DFT results

Q: What does DFT-PBE give for Ta2ScLuO8 (I-4)?
A: The ρ is 8.462 g/cm3, the avg. NN distance rNN is 1.958 Å, the lattice constant a is 5.101 Å, the c lattice constant is 10.71 Å and the average Lu-site bond length (8 nearest neighbors) is 2.299 Å.

Task: estimate the DFT-PBE result for MgZnO2 (P4/mmm) (-3% uniaxial strain along [100]).
Answer: V/N 9.8 A^3/atom